Calculated properties

1. HfTeS$_2$ in No. 11, two-dimensional crystal, thickness 1 layer: RPBE work function Φ 4.5 eV
2. rutile tungsten(IV) oxide, (001) surface, 5.4 Å slab: DFT-PBEsol work function Φ 4.0 eV; vs observed: WO2 (P21/c): work function = 4.95 eV
3. HfZrCN in No. 160, (11$\bar{2}$0) surface, 6.5 Å slab: DFT-PBEsol work function Φ 3.4 eV
4. TiNbRu$_4$Al$_2$ in No. 166, (11$\bar{2}$0) surface, 4.3 Å slab: DFT-r2SCAN work function Φ 4.6 eV